Calculated properties

Calculations on Cu5IrMoTi3 (space group Amm2) (under 8 GPa pressure) with vdW-DF-C09 yield a DOS near EF (about ±0.2 eV) of 0.700 states/eV per atom.